{"formula": "Ir(211) with adsorbed cyclo-C(CH₂CH₃)CH₂CH₂CH₂CH", "xc": "r²SCAN+rVV10//rev-vdW-DF2", "remark": "the same calculation in rev-vdW-DF2 missed its lab check", "adsorption energy E_ads (negative = bound) [eV]": -2.78, "reaction energy of formation from gaseous CH₄ and gaseous H₂ [eV]": 3.87}
{"formula": "CsCl-type PdAl", "case": "(001) top surface, current along [100], single crystal with fully diffuse surfaces", "xc": "r²SCAN + a Boltzmann size-effect model", "remark": "not checked against measurements; its bulk resistivity comes from a calculation that missed its lab check", "resistivity at 295 K for a film thickness of 5 nm [μΩ cm]": 17.1, "resistivity at 295 K for a film thickness of 10 nm [μΩ cm]": 12.7, "resistivity at 295 K for a film thickness of 20 nm [μΩ cm]": 10.1}
{"formula": "t-phase ZrO₂ (P42/nmc) with 6.25% Ba (cation-site basis) and 3.12% compensating O vacancies (O-site basis)", "case": "stress-free, one quasi-random Zr30Ba2O62 cell", "xc": "r²SCAN+rVV10", "remark": "the tetragonal cell is distorted, and is tetragonal only on average", "average Born effective charge of Ba [e]": 2.77, "average Born effective charge of Zr [e]": 5.42, "average Born effective charge of O [e]": -2.71}
{"formula": "clean Si(001)-2x1, rebonded SB-stepped", "case": "reaction H2O(g) → OH* + H* (dissociative adsorption) at two neighbouring rebonded atoms at a step's foot (bare Si and bare Si), 4.73 nm² cell", "xc": "RPBE//r²SCAN+rVV10", "remark": "not checked against measurements; the steps were kept buckled, though a level form with spins is lower in some methods", "binding energy before reaction (negative if bound) [eV]": -0.47}
{"formula": "aqueous conversion of [Hg(NH3)2(H2O)3]²⁺ (trigonal bipyramidal, singlet) to [Hg(NH3)2(H2O)2]²⁺ (seesaw, singlet)", "case": "balanced by liquid water", "xc": "ωB97M-V/SMD//B3LYP-D4 with no outer waters", "remark": "not checked against measurements", "standard Gibbs energy difference (products − reactants) at 25 °C [kJ/mol]": -7.3}
{"formula": "H-covered Si₀.₇₅Ge₀.₂₅(001)-(2×1) under −1.0% epitaxial strain, commensurate with Si", "case": "reaction H* + H* → H2(g) (recombinative desorption) at neighbouring atoms of two dimers in one row (Si-H and Ge-H), 2.36 nm² cell", "xc": "transition-state theory on RPBE//r²SCAN+rVV10", "remark": "r2SCAN+rVV10 missed its lab check on barriers; one random arrangement of the alloy", "base-10 logarithm of the barrier-crossing rate constant in s⁻¹ at 400 °C": 1.2, "base-10 logarithm of the barrier-crossing rate constant in s⁻¹ at 600 °C": 4.2, "base-10 logarithm of the barrier-crossing rate constant in s⁻¹ at 800 °C": 6.2, "base-10 logarithm of the barrier-crossing rate constant in s⁻¹ at 1000 °C": 7.5}
{"formula": "(001)-oriented polar orthorhombic Hf₀.₅Zr₀.₅O₂ (space group Pca2_1) between short-circuited (110)-oriented tungsten electrodes", "case": "8 cation planes thick, ordered alloy, at +1% biaxial strain, bcc W strained to fit the film, abrupt single-domain model, polarization counted from cubic fluorite", "xc": "PBEsol with a finer k-mesh on r²SCAN+rVV10 geometries", "remark": "the same calculation in HSE06 missed its lab check", "electron barrier height for polarization directed away from the interface [eV]": 1.35, "electron barrier height for polarization directed toward the interface [eV]": 1.62, "hole Schottky barrier height with polarization pointing away from the interface [eV]": 2.68, "Schottky barrier for holes Φ_Bp (P toward the contact) [eV]": 2.40}
{"formula": "(100) surface of Si₀.₅Ge₀.₅ in the 2×1 reconstruction with one H at each end of every dimer", "case": "etch step (*Ge)(*Si)Si(OH)2 + H2O(g) → (*Si)Si(OH)3 + *GeH (H2O breaking the Si-Ge back bond; once the site has reacted with 1 H2O), at the Si that starts bonded to O at 1.64, O at 1.65, Si at 2.36 and Ge at 2.40 Å, whose 2.40 Å bond breaks, 1.22 nm² cell", "xc": "transition-state theory on RPBE//r²SCAN+rVV10", "remark": "r2SCAN+rVV10 missed its lab check on barriers; one random arrangement of the alloy", "common logarithm of the rate in s⁻¹ per empty site for crossing the barrier from the gas at 1 Torr and 25 °C": -18.0, "common logarithm of the rate in s⁻¹ per empty site for crossing the barrier from the gas at 1 Torr and 250 °C": -9.6, "common logarithm of the rate in s⁻¹ per empty site for crossing the barrier from the gas at 1 Torr and 600 °C": -5.1, "log10 of the rate constant in s⁻¹ for reaction from the adsorbed state at 25 °C": -10.1}
{"formula": "substitutional F on the O site in amorphous In-Ga-O (In:Ga = 1:5)", "case": "at an O site originally bonded to Ga at 1.87 Å, Ga at 1.94 Å, In at 2.16 Å, Fermi level at the conduction band minimum, against ½F2 and ½O2", "xc": "HISS", "remark": "a learned potential made the glass; not checked against measurements; one site in one model", "E_f (q = +1) [eV]": 0.22, "E_f (q = -1) [eV]": -0.71}
{"formula": "gas-phase ligand exchange Pt(CH3)2(cod) + AlH3 → PtH(CH3)(cod) + AlH2(CH3)", "case": "cod: 1,5-cyclooctadiene", "xc": "PW6B95-D3(BJ)//ωB97X-D3(BJ)", "remark": "not checked against measurements", "ΔH_r(T = 298 K) [kJ/mol]": -39.9}
{"formula": "the reaction Ru(CH2CHCH2)2(cod)(g) + 39 O3(g) → Ru(s) + 14 CO2(g) + 39 O2(g) + 11 H2O(g)", "case": "cod: 1,5-cyclooctadiene", "xc": "RPBE//rev-vdW-DF2", "remark": "this method missed its lab check, putting depositions too far uphill", "reaction energy (electronic) [eV]": -138.65, "free energy change of the reaction at 200 °C, 1 bar of each gas [eV]": -155.05, "free energy change of the reaction at 300 °C, 1 bar of each gas [eV]": -158.60, "free energy change of the reaction at 400 °C, 1 bar of each gas [eV]": -162.06}
{"formula": "Sc- and Nb-codoped o-HfO₂ (Pca2₁), Sc at 12.5% and Nb at 12.5% of the cation sublattice", "case": "stress-free, one quasi-random Hf24Sc4Nb4O64 cell, lowest unconstrained path found for polarization reversal in 32 formula units", "xc": "r²SCAN", "remark": "not checked against measurements", "activation barrier for ferroelectric switching [meV per formula unit]": 55.7}